With r2SCAN+D3(BJ)-ATM, we obtain for LiLa2TaS4O2 in P1 a computed minimum vertical band gap of 2.048 eV.
Calculations on LaScS3 in Cmcm with DD-RSH-CAM yield a computed minimum vertical band gap of 2.126 eV.